First-principles data

Task: estimate the LDA+SOC result for the (110) surface of NpSe (space group Fm-3m) (8.0 Å film) (remark: doubtful: it includes the strain energy of another functional's geometry).
Answer: specific surface energy 1.48 J/m²

Task: estimate the DFT-r2SCAN result for a neutral S-site vacancy (site 1 of 4) in S2SeTeW2 (space group P3m1, trigonal) (supercell of 36 atoms).
Answer: theoretical E_gap (HOMO-LUMO) 0.000 eV

Q: What does DFT-HSE06 give for Ag2HgSeSiTe3 (space group Cm, monoclinic)?
A: The lattice parameter a is 8.870 Å, the lattice constant b is 8.773 Å, the c-axis length is 7.587 Å, the density is 6.217 g cm⁻³, the mean NN distance is 2.530 Å and the angle β between the conventional lattice vectors a and c is 124.9 degrees.

Task: estimate the DFT-PBEsol result for the (110) surface of Heusler GaNbNi2 (space group Fm-3m, cubic) (film 8.4 angstroms in thickness).
Answer: specific surface energy 2.08 J/m²